DFT results

We ran r2SCAN on the praseodymium palladium germanide Pr₃Pd₄Ge₄ (Immm) (remark: 4f moments left out) and found that its magnetic moment is 0.00 μB/atom. We ran phonons at Γ and the response to a field (r2SCAN) on the silver magnesium gallium selenide AgMg₂GaSe₄ (I4̄2m) and found that its static permittivity, as AMSET was given it is 8.0 and its polar phonon's effective energy is 34 meV. When AgCuGa2O4 (P-6m2) is calculated with PBEsol, with the gap widened to HSE06's, the electronic permittivity with the gap widened to HSE06's is 5.3 and the static permittivity with the gap widened to HSE06's is 10.2. When Bi₂₄O₃₃(PO₄)₂ (P222) is calculated with r2SCAN, the magnetic moment is 0.00 μB/atom. We ran r2SCAN on Mn3Ir5 (Cmmm) and found that its magnetic moment is 0.26 μB/atom. We ran r2SCAN+U on Cu₂CoTeO₆ (I2₁2₁2₁) and found that its calculated least direct gap is 0.89 eV. When TbNiGa₄ intermetallic (Cmcm) is calculated with r2SCAN, the coherence length without defects in r2SCAN is 1077 nm, the London penetration depth without defects is 50 nm, the product of λ and the phonons' mean square energy in r2SCAN is 108 meV² and the logarithmic mean energy of the phonons that couple in r2SCAN is 12.7 meV. We ran r2SCAN on RuZn intermetallic (P4/nmm) and found that its bulk modulus is 178 GPa. When LaTiSbO₆ (P312) is calculated with r2SCAN, the lattice thermal conductivity in its best direction at 300 K by the Boltzmann equation in r2SCAN is 5.30 W/(m K). We ran r2SCAN on CaMg₃SiN₄ (I4₁/a) and found that its Debye mean of the sound speeds is 5.58 km/s, its highest sound speed in any direction is 9.18 km/s, its lowest sound speed in any direction is 4.81 km/s, its acoustic impedance of a polycrystal is 26.4 MRayl and its least lattice thermal conductivity at 300 K by Cahill's model is 1.44 W/(m K). We ran Boltzmann equation in r2SCAN+rVV10, with Hg's mass set to 65.4 on the magnesium mercury cadmium selenide Mg₂HgCdSe₄ (I4̄2m) (temperature: 300, mass of: Hg, mass: 65.4) and found that its share of the lattice thermal conductivity that is tunnelling between modes at 300 K by the Boltzmann equation in r2SCAN, with one element's mass changed is 4.11 %, its share of the heat-carrying phonons' scattering that is by four-phonon collisions at 300 K by the Boltzmann equation in r2SCAN, with one element's mass changed is 31.1 %, its free path beyond which half of the heat is carried at 300 K by the Boltzmann equation in r2SCAN, with one element's mass changed is 27.8 nm, its lattice thermal conductivity along a at 300 K by the Boltzmann equation in r2SCAN, with one element's mass changed is 3.52 W/(m K), its lattice thermal conductivity along b at 300 K by the Boltzmann equation in r2SCAN, with one element's mass changed is 3.52 W/(m K) and its lattice thermal conductivity along c at 300 K by the Boltzmann equation in r2SCAN, with one element's mass changed is 2.50 W/(m K). When the silver magnesium aluminum telluride AgMgAlTe₃ (Cm) is calculated with r2SCAN+rVV10, the volume is 31.3 Å³/atom. We ran ensemble Monte Carlo (on r2SCAN's valleys corrected by HSE06) on wurtzite-stannite Cu₂ZnGeS₄ (Pmn2₁) and found that its drift velocity of electrons at 100 kV/cm is 1.04 10⁷ cm/s. When a (1 0 0)-oriented surface of tilasite (CaMg(AsO₄)F) is calculated with r2SCAN, the surface energy is 0.61 J/m2. When Ti4Rh7Ge6 (Im-3m) is calculated with r2SCAN, the density is 8.84 g/cm³, the energy above competing phases is 39 meV/atom, the cohesive energy is 5.44 eV/atom and the states at Fermi level is 0.33 per eV per atom. When In₂SiO₅ (C2/c) is calculated with HSE06, the electronic permittivity is 3.35, the lowest optical vibration at Γ is 79 cm⁻¹ and the highest vibration at Γ, with the longitudinal shift is 1031 cm⁻¹. When Na8Cu5O10 (Cm) is calculated with r2SCAN, the volume is 13.0 Å³/atom. When NiMnIn2O6 (P21/c) is calculated with r2SCAN+U with the gap of HSE06, with independent particles, the film's extinction coefficient k at 248 nm is 1.14 and the film's refractive index n at 248 nm is 2.47. We ran linear response in r2SCAN on Pd₃CuGa₄ intermetallic (R3) and found that its electron-phonon coupling λ in r2SCAN is 0.23. We ran Boltzmann equation in r2SCAN+rVV10 on Mg₄Te₃Se (P4̄m2) and found that its share of the lattice thermal conductivity that is tunnelling between modes at 300 K by the Boltzmann equation in r2SCAN is 0.72 %, its ratio of the best direction's lattice thermal conductivity to the worst's at 300 K by the Boltzmann equation in r2SCAN is 1.24, its lattice thermal conductivity in r2SCAN with dispersion forces at 300 K in the worst direction is 8.70 W/(m K), its mean width of the phonons, as a share of their frequency, at 300 K by the Boltzmann equation in r2SCAN is 0.78 % and its mean lattice thermal conductivity at 300 K by the Boltzmann equation in r2SCAN is 10.09 W/(m K). We ran optB86b-vdW on CaAg₂(CO₃)₂ (R3̄) and found that its formation energy is -1.50 eV/atom. When Cu2SiSe2S (Cmc21) is calculated with perturbation theory (r2SCAN), the electronic permittivity, as AMSET was given it is 9.0. We ran HSE06 on the scandium molybdenum oxide ScMo₂O₆ (P2₁) (remark: without scattering by spins) and found that its lattice thermal conductivity along a at 300 K by the Boltzmann equation in HSE06 is 10.48 W/(m K), its lattice thermal conductivity along b at 300 K by the Boltzmann equation in HSE06 is 9.45 W/(m K), its lattice thermal conductivity along c at 300 K by the Boltzmann equation in HSE06 is 8.85 W/(m K), its mean lattice thermal conductivity with one isotope of each element at 300 K by the Boltzmann equation in HSE06 is 9.71 W/(m K) and its lattice thermal conductivity in its best direction at 300 K by the Boltzmann equation in HSE06 is 10.69 W/(m K). We ran Boltzmann equation in r2SCAN+rVV10 on Ga₄GeSb₂Se (I4̄2m) and found that its ratio of the best direction's lattice thermal conductivity to the worst's at 300 K by the Boltzmann equation in r2SCAN is 1.10, its lattice thermal conductivity in its worst direction at 300 K by the Boltzmann equation in r2SCAN is 9.36 W/(m K), its mean width of the phonons, as a share of their frequency, in r2SCAN with dispersion forces at 300 K is 0.9 % and its mean lattice thermal conductivity at 300 K by the Boltzmann equation in r2SCAN is 9.97 W/(m K).